First-principles data

crystal & system & functional & remark & Fermi level above the monoclinic ZrO₂ VBM at which charge states +1 and 0 have equal formation energy [eV] & energy of the monoclinic ZrO₂ CBM above the (+1/0) defect transition level [eV] & thermodynamic charge-state transition energy (+1/0) measured from the valence band top of amorphous SiO₂ [eV] & CTL (+1/0) depth below the a-SiO₂ CBM [eV] & Fermi level above the monoclinic ZrO₂ VBM at which charge states 0 and -1 have equal formation energy [eV] & energy of the monoclinic ZrO₂ CBM above the (0/-1) defect transition level [eV] \\
\hline
hydrogen at an interstitial site near the junction of monoclinic-phase ZrO₂(001) and amorphous SiO₂ & monoclinic ZrO₂ region, 4.7 Å from interface 1, coordination changing from 1 O at q = +1 to 3 Zr at q = -1 & DFT-HSE06 & one site in one model; a metastable level; the H stays a proton, with its electrons on the stack's own atoms; this method missed its lab check & 4.93 & 0.28 & 5.48 & 1.99 & 3.03 & 2.18 \\